Calculated properties

Neutral selenium on the sulfur site (next to 1 Hg and 3 Zn) in ordered Hg₀.₅Zn₀.₅S₀.₅Se₀.₅ in Pm (pure-element reservoirs, 32-atom supercell) was studied in DFT-r2SCAN, where its E_form equals 0.09 eV.

A two-dimensional crystal of ordered MoTe₀.₂₅Se₀.₅S₁.₂₅ was studied in DFT-HSE06 (remark: doubtful), where its conduction band minimum below the vacuum level equals 3.71 eV.

Within rSCAN, Ta₂SnTe₆ (tantalum tin telluride) in C2/m is found to have a theoretical VBM–CBM gap of 0.00 eV.

Within HSE12s, Cd substituting for Ag (next to 7 Ag, 2 Au and 2 Ga) in Au3Ag7Ga in P3 (1 in 21) is found to have an electronic DOS in a window of about ±0.4 eV centered on the Fermi energy of 0.253 states/eV per atom.

The (101̄0) facet of BaPdO₃ (barium palladium oxide) in P6₃mc (9.8 Å slab) was studied in MACE-MPA-0 (machine-learned potential), where its γ_surf equals 0.50 J m⁻².

Within DFT-r2SCAN, an indium atom occupying a scandium lattice site in Y₂Sc₂GaN₅ (yttrium scandium gallium nitride) in R3̄m (substituted fraction x = 1/6) is found to have an a-axis length of 3.283 Å, a c lattice constant of 39.71 Å, a mean dopant-site bond length (CN = 6) of 2.336 Å and a lattice volume change on a per-atom basis of 0.772 %.

The (001) surface of TaRh2 in Pnma (8.2 Å film) was studied in DFT-r2SCAN, where its γ_surf equals 2.41 J m⁻².

A slab model of the (110) surface of intermetallic Ba₂MgAu (thickness ≈ 8 Å, indices referred to the ordered cell, Cu substituted for the outermost Au) was studied in rev-vdW-DF2, where its electron work function equals 2.66 eV.

Within DFT-PBEsol, intermetallic MgWRh₂ in P4/mmm (remark: without LO-TO splitting) is found to have a highest Γ-point phonon frequency of 290 cm⁻¹.

Within DFT-r2SCAN, the (0001) facet of intermetallic Rh₂Pd₃ in R3̄m (11.1 Å slab) is found to have an electron work function of 5.28 eV.

A neutral Cu-on-Lu antisite in LaLuCu2O2Se2 in P4mm (32-atom cell, from the pure elements) was studied in r2SCAN+D3(BJ)-ATM, where its E_form equals 7.42 eV.

Neutral tellurium on the magnesium site in MgGa₂Te₄ (magnesium gallium telluride) in R3̄m (28-atom host supercell) was studied in r2SCAN+D3(BJ), where its average outward breathing displacement of the defect's nearest neighbours equals 0.151 Å and its maximum host-atom displacement Δr_max equals 0.168 Å.

Within rMS-RPBEl, an aluminum atom occupying a germanium lattice site in La₄GeTe₃ in Cmmm (substituted fraction x = 1/4) (remark: doubtful: it includes the strain energy of another functional's geometry) is found to have a substitutional energy of 1.82 eV.

Within r2SCAN+D3(BJ), Ca₂Ir₄ZnP₃ (calcium iridium zinc phosphide) in P4̄m2 is found to have an electronic DOS in a window of about ±0.4 eV centered on the Fermi energy of 0.369 states/eV per atom.

The (100) facet of Y₅PtS₄ (yttrium platinum sulfide) in I4/mmm (5.9 Å slab) was studied in DFT-HSE06 (remark: doubtful: it includes the strain energy of another functional's geometry), where its γ_surf equals 1.14 J m⁻².

Within DFT-PBEsol, an indium atom occupying a magnesium lattice site in intermetallic Ba₂SrMg in P4/mmm (substituted fraction x = 1/8) is found to have a substitutional energy of -0.91 eV.

Within DFT (LDA), the (100) facet of intermetallic AgSnBi in I4mm (8.4 Å slab) is found to have a γ_surf of 0.62 J m⁻².

A neutral missing nickel atom in intermetallic RhNiAuIn in F4̄3m (32-atom host supercell) was studied in HSEsol, where its electronic DOS in a window of about ±0.4 eV centered on the Fermi energy equals 0.291 states/eV per atom.

Within DFT-r2SCAN, the (110) surface of TaO in Pm-3m (9.9 Å film) is found to have an electron work function of 3.37 eV.

Nb₅Mo₅Si₆ (niobium molybdenum silicide) in P1 was studied in DFT-r2SCAN, where its electronic DOS in a window of about ±0.4 eV centered on the Fermi energy equals 0.547 states/eV per atom.

A gold atom occupying a palladium lattice site (9-fold site) in intermetallic CaPd₄Ga₆ in P6̄m2 (substituted fraction x = 1/12) was studied in DFT-HSE06, where its electronic DOS in a window of about ±0.4 eV centered on the Fermi energy equals 0.291 states/eV per atom.

Within WC, CuCdHgAlSe₄ in I4̄ (remark: doubtful: the gap is so narrow that the bands may be crossed or inverted) is found to have a theoretical VBM–CBM gap of 0.02 eV.

Neutral cobalt on the antimony site (site 2 of 3) in ordered CoAs₀.₂₅Sb₀.₇₅ in Pmm2 (32-atom host supercell) was studied in DFT-PBEsol, where its electronic DOS in a window of about ±0.4 eV centered on the Fermi energy equals 0.836 states/eV per atom, its electron spin polarization in an energy window around E_F equals -13.10 %, its net magnetic moment of the simulation cell (spin only) equals 3.533 μ_B and its highest spin moment of any atom equals 1.969 μ_B.

Within DFT-PBEsol, Ba₃ZrTa₂O₉ (barium zirconium tantalum oxide) in P4/mmm is found to have an electronic DOS in a window of about ±0.4 eV centered on the Fermi energy of 0.188 states/eV per atom.

A zirconium atom occupying an yttrium lattice site (site 1 of 3) in intermetallic Y₇Rh₃ in P6₃mc (substituted fraction x = 1/28) was studied in PET-OMat-S (machine-learned potential), where its substitutional energy equals 0.25 eV.

The (112̄0) facet of ordered In₀.₅Al₀.₅Sb in R3m (4.5 Å slab) was studied in HSE06@PBE, where its conduction band minimum below the vacuum level equals 3.50 eV.

MoPt₂Ge₃ (molybdenum platinum germanide) in Pmc2₁ was studied in DFT-HSE06, where its electronic DOS in a window of about ±0.4 eV centered on the Fermi energy equals 0.181 states/eV per atom.

Within rev-vdW-DF2, As₉Se₄S₂ in P1̄ is found to have a ΔH_f of -0.05 eV/atom.

Within DFT-HSE06, Re substituting for Sn in FeSn2 in I4/mcm (1 in 16) (remark: not the ground state) is found to have an electronic DOS in a window of about ±0.4 eV centered on the Fermi energy of 0.346 states/eV per atom, an electron spin polarization in an energy window around E_F of -10.02 %, a net magnetic moment of the simulation cell (spin only) of 18.78 μ_B and a highest spin moment of any atom of 2.679 μ_B.

A neutral missing scandium atom (next to 1 P and 4 S) in Sc₈P₃S₄ in C2/m (pure-element reservoirs, 30-atom supercell) was studied in MS-B86bl (remark: doubtful: it includes the strain energy of another functional's geometry), where its E_form equals 1.74 eV.

The (110) facet of NaLiZnSe₂ (sodium lithium zinc selenide) in C2/m (7.6 Å slab) was studied in DFT-HSE06, where its theoretical lowest direct bandgap equals 3.220 eV.

ordered W₀.₆Mo₀.₄Ge₀.₂Si₁.₈ in Fmm2 was studied in DFT-r2SCAN, where its electronic DOS in a window of about ±0.4 eV centered on the Fermi energy equals 0.105 states/eV per atom.